Fe$_{14}$MnGe (Cmmm); r²SCAN; magnetisation 2.41 T; spin polarisation at Fermi level -48 %